At the PET-MAD-S 1.6 (machine-learned potential) level, LaYOs4 (F-43m) (1 + 1 superlattice) shows a frequency of the highest optical mode at Γ in the computed cell of 166.9 cm^-1.
According to PET-OMat-S (machine-learned potential), Ti$_3$Ge (Cmcm) has a frequency of the highest optical mode at Γ in the computed cell of 288.1 cm^-1.